First-principles data

According to DFT (PBEsol), Li2ZnScInSe4S (space group Cm) has a volume of 24.3 Å³ per atom.